First-principles data

When a (100)-oriented surface of orthorhombic TiPtSi2 (Pmn2_1) (8.1 Å film) is calculated with WC, the average DOS within approximately ±0.2 eV of the Fermi level is 0.477 states/eV per atom.
We ran DFT (PBE) on a (110) film of TaNi2 (about 11 Å thick) and found that its average DOS within approximately ±0.2 eV of the Fermi level is 0.583 states/eV per atom.
When AlNbN2 (R-3m) is calculated with PW91, the average DOS within approximately ±0.4 eV of the Fermi level is 0.230 states/eV per atom.
We ran DFT (r2SCAN) on TlSrI3 (Cmcm) and found that its cell volume per atom is 43.8 Å³/atom.